Computed values

Calculations on the initial uptake of bis(ethylcyclopentadienyl)ruthenium with no inhibitor on Si0.5Ge0.5(100), with OH on each dimer's Si and H on its Ge, on alternate sides of the row versus methylated amorphous SiO2 (a model of SiOCH), with 2.8 Si-CH3 and 1.4 OH per nm² (partial pressure of the precursor: 10 Pa) with transition-state theory on rev-vdW-DF2//r2SCAN+rVV10 (no better than guessing on published processes) (remark: this method missed its lab check on sticking probabilities; first steps on ideal surfaces, not a film's selectivity; one patch of a glass that a learned potential made; the slab may have a lower form; this approach missed its lab check on selectivity; uptake on SiOCH may be too high; uptake on hydroxylated SiGe may be too high) yield a base-10 logarithm of the ratio of the uptake rate on hydroxylated SiGe to that on SiOCH at 250 °C of 1.9 and a base-10 logarithm of the ratio of the uptake rate on hydroxylated SiGe to that on SiOCH at 350 °C of 0.9.